Formula & Symmetry & System & Functional & Distance from the H atom to its nearest neighbour, Zn (charge +1) [Å] & Displacement of the H atom from the lattice site (charge +1) [Å] \\
\hline
ZnInGaO4 & R3m & H on O's site, on the 3a site with 1 Ga + 3 Zn neighbours at a mean 1.98 Å & HSE06 hybrid DFT & 1.91 & 0.37 \\